| compound | space group | case | method | remark | result |
|---|---|---|---|---|---|
| HfZrO4 | Pc | nearest-neighbor Y_Zr–H_i pair, polar o-phase, Hf/Zr on alternating (001) planes, q = -2, defect point group C1 | r²SCAN | - | bond length H-Hf (at the defect, 96-site cell, one k-point) 2.009 Å; net spin moment 0 μB |
| zinc-blende AlAs | - | point defect Va_As, minimum-energy configuration at every charge state | HSE06 | not checked against measurements | lowest principal value of the elastic dipole (positive if it expands the crystal) (charge -1, Fermi level at the valence band top) -16.7 eV; middle principal value of the elastic dipole (positive if it expands the crystal) (charge -1, Fermi level at the valence band top) -16.7 eV; highest principal value of the elastic dipole (positive if it expands the crystal) (charge -1, Fermi level at the valence band top) -2.5 eV |
| zinc-blende GeSi | F-43m | point defect Hf_Ge, ordered cell, q = 0, Hf relaxed off-site | PBEsol | from a small supercell, whose images affect the defect strongly | distance from Hf to Si (the 3 nearest Si among the neighbors of Hf and of its starting site) 2.52 Å; stretching force constant between Hf and Si (the 3 nearest Si among the neighbors of Hf and of its starting site) 9.8 eV/Å²; distance from Hf to Si (the 4th nearest Si among the neighbors of Hf and of its starting site) 2.81 Å; stretching force constant between Hf and Si (the 4th nearest Si among the neighbors of Hf and of its starting site) 3.2 eV/Å²; distance from Hf to Ge (the 3 nearest Ge among the neighbors of Hf and of its starting site) 3.16 Å; stretching force constant between Hf and Ge (the 3 nearest Ge among the neighbors of Hf and of its starting site) 0.9 eV/Å² |
| free-standing (001) slab of polar orthorhombic (Pca21) ZrO2 with 4 cation layers | - | P ∥ c, 1×2 cell, 1 O²⁻ moved (P− face → P+ face) per 53 Å² | r2SCAN+rVV10 | not checked against measurements; it may have no barrier to the lower form; only metastable | mean cation Bader charge in cation layer 1 (counted from the polarization's positive face) 2.59 e; mean cation Bader charge in cation layer 2 (counted from the polarization's positive face) 2.66 e; mean cation Bader charge in cation layer 3 (counted from the polarization's positive face) 2.67 e; mean cation Bader charge in cation layer 4 (counted from the polarization's positive face) 2.60 e |
| antiparallel bilayer SnSe2 with AbC AcB stacking | - | compressed along the stacking direction at 4 GPa, stacking written bottom first, anions in caps | rev-vdW-DF2 | not checked against measurements | electrostatic potential step (vacuum above minus below) 55.6 mV; interlayer shear mode of rigid layers 29.9 cm-1; interlayer breathing mode of rigid layers 48.3 cm-1; mean electrostatic potential at the upper layer's atoms minus the lower's 62.5 mV |
| amorphous In-Ga-Zn oxide (In:Ga:Zn = 2:1:2) | - | H atom (neighbours In at 1.83 Å (which has 4 O), In at 2.10 Å (4 O); nearest O at 2.75 and 2.87 Å) at an O vacancy holding one H (charge +1; as H on metal; the missing O was bonded to 3 In; nearest metals In at 2.1 Å, In at 2.1 Å, In at 2.6 Å, In at 3.3 Å and Zn at 3.5 Å) | r²SCAN | such values missed their lab check, which had only other elements; a learned potential made the glass | quadrupole coupling C_Q of ²H 0.055 MHz; field-gradient asymmetry η 0.17 |
| CH3C(O)2CHC(CH3)O* dissociation to CH3C(O)2CHC(CH2)O* + H* at the (111) surface of molybdenum | - | - | RPBE//rev-vdW-DF2 | not checked against measurements | reaction energy (each species adsorbed separately) -0.33 eV |
| InGaZnO4 (amorphous) | - | O atom (bonded to 2 In and 2 Ga; 3.98 Å from the defect) at interstitial H (charge -1; as H on metal; nearest metals Ga at 1.6 Å, In at 2.1 Å, In at 2.7 Å, Zn at 3.3 Å and In at 3.4 Å) | HSE06 on r2SCAN geometries | such values missed their lab check; a learned potential made the glass; usually not the lowest form at this charge | quadrupole coupling C_Q of ¹⁷O 2.51 MHz |
| amorphous InZnO_x (In/Zn = 1/1) | - | metal with a share of the trapped electrons at an O vacancy holding one H (charge -1; with two electrons trapped on metals) | HSE06 on r2SCAN geometries | such values missed their lab check, which had only other elements; a learned potential made the glass; most sites may ionize in a larger cell; some sites aren't minima in HSE06; most sites are probably less stable than at charge +1 | size of the quadrupole coupling C_Q of ¹¹⁵In (mean over 8 sites where that is In) 280 MHz; size of the quadrupole coupling C_Q of ¹¹⁵In (lowest of 8 sites where that is In) 63 MHz; size of the quadrupole coupling C_Q of ¹¹⁵In (highest of 8 sites where that is In) 552 MHz; scatter (1σ) of the size of the quadrupole coupling C_Q of ¹¹⁵In (over 8 sites where that is In) 150 MHz |
| (Mg, Hf)-codoped w-AlN with Mg on 8.33% and Hf on 8.33% of cation sites | - | (0001) film, in-plane biaxial strain +2%, a single quasi-random Al40Mg4Hf4N48 configuration | PBEsol | the same calculation in r2SCAN+rVV10 missed its lab check | electromechanical coupling kt² 21.4 % |
| methylated amorphous SiO2 with 2.8 × 10¹⁴ Si-CH3/cm² and 1.4 × 10¹⁴ OH/cm² (SiOCH model) | - | reaction O-H* + GeH4 → O-GeH3* + H2, in-plane cell area 1.45 nm², pressure of the gas 10 Pa | transition-state theory on r2SCAN+rVV10 | not checked against measurements; one patch of a glass that a learned potential made; the slab may have a lower form | log10 of the prefactor of desorption of the gaseous product in s⁻¹ (250 °C) 12.2; log10 of the rate constant of desorption of the gaseous product in s⁻¹ (250 °C) 12.5 |
| Sn on In's site with added H near the interface of amorphous Al2O3 on bixbyite In2O3(001) | - | 6.6 Å into the bixbyite In2O3 from interface 1 | HSE06 | one site in one model; not checked against measurements | passivation reaction energy (negative if exothermic) exchanging atoms with H2 molecules (Fermi level at mid-gap of bixbyite In2O3) -1.12 eV |